Computed values

r2SCAN+rVV10 gives Hf3Se2 (space group I4/mmm) (non-spin-polarized) a density of 10.91 g/cm³, a cohesive energy of 6.18 eV/atom and a states at Fermi level of 0.30 per eV per atom. optB86b-vdW gives zirconium diselenide (ZrSe2) (space group P-3c1) a volume of 26.4 Å³ per atom.